{"compound": "tetragonal Mo5 Ti1 V4", "space_group": "P4/mmm, tetragonal", "method": "DFT (r2SCAN)", "shear modulus μ [GPa]": 43.5, "E-modulus [GPa]": 122, "Poisson's coefficient ν": 0.41, "density ρ [g/cc]": 8.35, "K [GPa]": 221, "elastic anisotropy (universal index)": 2.4}